HSE gives the Au_i defect in GaN (charge 0, spin 1/2, about C1 symmetry, nucleus: Ga with 4 N at 1.93 to 1.95 Å, 4.92 Å from the atom with the most spin) a nuclear quadrupole coupling constant (NQCC) of gallium-69 of 2.77 MHz, a η of 0.86, a spin density integrated over the atom's Voronoi cell of 0.010 electrons, a site-projected net spin of s character (PAW sphere) of 0.005 electrons, a p contribution to the site's PAW-sphere spin magnetisation of 0.006 electrons and an integrated d spin density inside the atomic PAW sphere of 0.001 electrons.

PBEsol ΔSCF on r2SCAN+rVV10 geometries gives a surface Zr atom (bonded to 7 O, and to O of the adsorbate; 1.2 Å below the adsorbate-free surface's top heavy atom) beside intact adsorbed tricarbonyl(1,3-cyclohexadiene)ruthenium on hydroxylated m-ZrO2(-111) slab with 4.5 bridge-bonded OH per nm² of surface (surface concentration Γ = 0.75 nm⁻²) (remark: its lab check passed, but had no case like this; less sure for a transition metal in a compound) a Zr 3d5/2 chemical shift referenced to the substrate's own Zr 3d5/2 line of 0.47 eV.

DD-r2SCAN gives Be on Ga's site next to a vacancy of Ga in zinc-blende GaAs (space group F-43m) (net spin 0 μB at charge 0 and 1 μB at charge -1, in a metastable form at charge -1) (remark: the same atoms are lower as another defect; the spin is unsure; may be a broken-symmetry spin state; such values missed their lab check) an effective mode energy in charge state 0, one-dimensional 0/-1 configuration coordinate of 10 meV, a relaxation energy in charge state -1, from the equilibrium geometry of charge state 0 of 0.21 eV, a HR factor, q = -1, starting at the q = 0 geometry of 17, an effective mode energy in charge state -1, one-dimensional 0/-1 configuration coordinate of 12 meV and a photoluminescence linewidth at 0 K for recombination of a conduction-band electron with the defect in charge state 0 of 0.08 eV.

r²SCAN gives a Zn atom (neighbours O at 1.94, 2.00 and 2.00 Å; H at 1.61 Å; nearest metal Ga at 2.81 Å; 1.61 Å from the defect) at an O vacancy with one H 2.2 Å away (charge -1; as H on metal; the missing O was bonded to 1 In, 1 Ga and 1 Zn; the metals nearest to the vacant site are In at 1.6 Å, Ga at 1.7 Å, Zn at 2.5 Å, Zn at 2.7 Å and Ga at 3.7 Å) in amorphous InGaZnO4 (remark: not checked against measurements; a learned potential made the glass; metals trap two of the electrons, and in HSE06 such forms are almost never as stable as charge +1; without the cell's charged background, about 0.2 eV higher per unit of positive charge; with the core hole its sign may differ) an initial-state Zn 1s core-level binding energy shift relative to the Zn average in the defect-free film of 0.67 eV and a change in the atom's initial-state Zn 1s binding energy on introducing the defect of 0.23 eV.

rev-vdW-DF2//r2SCAN+rVV10 predicts that the reaction H(g) → H(surface) on H-covered Rh(100) at a coverage of 10.5 H atoms/nm², starting from the clean surface (1.15 nm² surface cell) (remark: r2SCAN+rVV10 missed its lab check; r2SCAN+rVV10's magnetism here may be an artefact) has an average reaction energy from zero to this coverage of -2.93 eV.

harmonic transition-state theory on rev-vdW-DF2 predicts that the dissociation of Nb(CH3)3Cl2* into Nb(CH3)3Cl* and Cl* on the Si-terminated NbSi2(10-12) surface precovered with 13.7 Si atoms/nm² (surface cell area 1.53 nm²) (remark: this method missed its lab check on clean surfaces' barriers; the layer has a lower arrangement that the search missed; the barrier may be too high, as the path starts above the reactants' lowest state; may be too fast, as any rise to the separated fragments isn't counted) has a log10 of the reactive uptake coefficient per gas-surface collision at T = 300 °C of -6.0.

r2SCAN ΔSCF on r2SCAN+rVV10 geometries predicts that a surface O atom (bonded to Si, and to Ta of the adsorbate; 0.1 Å above the adsorbate-free surface's top heavy atom) beside the adsorbed product of the step O-Ta(NMe2)4* + H → O-Ta(NMe2)3(NMeCH2)* + H2 (earlier: Ta(NMe2)5 binds at O-H and loses NMe2 as HNMe2) on SiO2(101) (α-cristobalite, single SiOH: 4.9 nm⁻²) (surface concentration Γ = 0.61 nm⁻²) (remark: its lab check passed, but had no case like this; the product may have lower forms) has an EB(O 1s) (adsorbate-free surface E_vac = 0, calibrated to one experimental line) of 536.03 eV, an O 1s chemical shift referenced to the substrate's own O 1s line of -1.94 eV, an O 1s BE shift from the substrate line (initial-state part only) of -1.03 eV and a final-state contribution to the O 1s core-level shift relative to the substrate peak of -0.91 eV.

r²SCAN gives a free-standing 0.69 nm thick (100) film of NbAs (space group I41md) (4 atomic layers, with 2.4 N atoms/nm² adsorbed in an ordered layer on the top face, 300 K, current along [001]) (remark: not checked against measurements; magnetic here, unlike the bulk, perhaps spuriously; functionals differ widely on its moments) a ballistic electrical conductance per unit transverse length of 0.708 G₀/nm, a G_ballistic/A of 0.0791 ×10¹⁵ S/m², a ballistic conductance per unit area normalised by its bulk value of 3.81, a σ/σ_bulk in the constant relaxation time approximation with τ = τ_bulk of 1.10 and a majority-spin fraction of the ballistic conductance of 49 %.